Computed values

DFT-r2SCAN predicts that aluminium trifluoride [#136] has a magnetic moment of 0.00 μB/atom.
r²SCAN+D4 predicts that P₂S₁₈ [#2] has a lattice energy of 157.8 kJ/mol.
DFT-r2SCAN gives rubidium calcium hafnium fluoride (RbCaHfF₇) [#63] a formation energy of -3.98 eV/atom.
r²SCAN+rVV10 predicts that Cs₂KSbF₆ [#129] has a density of 4.25 g/cm³, an energy above competing phases of 49 meV/atom and a cohesive energy of 3.91 eV/atom.
DFT-r2SCAN predicts that magnesium ruthenium vanadium oxide (MgRuVO₆) [#113] has a largest atomic moment of 1.37 μB, a magnetisation of 0.00 T and a lead of parallel spins over the best other order of -273 meV per magnetic atom.
DFT-r2SCAN predicts that Ce3B2N4 [Immm] (no spin) has a density of 7.21 g/cm³, a cohesive energy of 6.36 eV/atom and a states at Fermi level of 0.90 per eV per atom. In the lab, Ce3B2N4 (orthorhombic, Immm) shows a density of 6.86 g/cm³ (single crystal, calculated from X-ray cell).
DFT-r2SCAN predicts that potassium sodium nitride (K₂NaN) [#225] has a volume of 21.4 Å³/atom.
DFT-r2SCAN gives lutetium platinum beryllium silicide (LuPt₂BeSi) [#129] a magnetic moment of 0.00 μB/atom.
DFT-r2SCAN gives yttrium tantalum nitride (YTa₃N₄) [#194] a magnetic moment of 0.00 μB/atom.
DFT-r2SCAN gives intermetallic Sr₂PtCu₃ [#191] a magnetic moment of 0.00 μB/atom.
DFT-r2SCAN predicts that MgIrPdGa [F-43m] has a density of 11.32 g/cm³, a cohesive energy of 4.54 eV/atom and a states at Fermi level of 0.36 per eV per atom.
DFT-r2SCAN gives lithium tungsten oxide (Li₄WO₅) [#87] a volume of 8.7 Å³/atom.
DFT-r2SCAN predicts that Na₄Si₂As₂O₃ [#150] has a calculated least direct gap of 2.31 eV.
DFT-PBE predicts that perovskite lanthanum indium oxide has a formation energy of -2.48 eV/atom.
r²SCAN+U predicts that silver chromium fluoride (AgCrF₃) [#2] has a density of 5.33 g/cm³.
DFT-r2SCAN gives Ca₂Re₂Si₂B [#139] a formation energy of -0.39 eV/atom.
DFT-r2SCAN gives lutetium orthoborate [#62] a magnetic moment of 0.00 μB/atom.
r²SCAN with spin-orbit coupling in second variation gives intermetallic Fe₆CoGa [#123] an anisotropy constant K in r2SCAN of 0.26 MJ/m³, an anisotropy energy per magnetic atom in r2SCAN of 0.022 meV and an orbital moment of the most magnetic atom in r2SCAN of 0.047 μB.
the learned potential PET-OMATPES, at its own relaxed structure and not DFT's predicts that cesium sodium uranium fluoride (CsNaUF₇) [#59] has a volume, as a learned potential alone relaxes it of 17.30 Å³ per atom, a formation energy, as a learned potential alone relaxes it of -3.564 eV per atom and an energy above rivals, as a learned potential alone relaxes it of 39 meV per atom.
DFT-r2SCAN predicts that Li₈O(BO₃)₂ [#2] has a formation energy of -2.31 eV/atom.
HSEsol predicts that Na2CuP [Cmcm] has a calculated least direct gap of 1.43 eV, a density of 3.03 g/cm³ and an energy above competing phases of -40 meV/atom.
DFT-r2SCAN gives lanthanum cobalt arsenide (LaCoAs₂) [#129] (treated as non-magnetic) a formation energy of -0.89 eV/atom.
DFT-r2SCAN gives Nb6SiB [Amm2] a density of 7.69 g/cm³, an energy above competing phases of 136 meV/atom, a cohesive energy of 6.53 eV/atom and a states at Fermi level of 0.65 per eV per atom.
r²SCAN+rVV10 predicts that cesium potassium platinum selenide (CsKPt₃Se₄) [#42] has a calculated band gap of 1.24 eV.